Calculated properties

Formula & Method & Triplet energy E_T [eV] \\
\hline
eight-atom substitutional C defect in hexagonal BN occupying (0,0), (0,1), (0,2), (1,2) on the B sublattice and (-1,-1), (0,-1), (0,0), (0,1) on the N sublattice & ΔSCF with r2SCAN & 0.645 \\